LiAlSi (lithium aluminum silicide) (P4/nmm), type: half-Heusler; the relaxation of a second structure type (PBEsol); computed functional's gap in the half-Heusler form 0.00 eV